[HSE] HfSiO4 (I41/amd), Si on Hf's site next to interstitial H (remark: some electrons of Si_Hf–H_i(-3) may be the host's own): (1−/3−) charge transition level above the VBM = 6.70 eV, (1−/3−) charge transition level below the CBM = 0.54 eV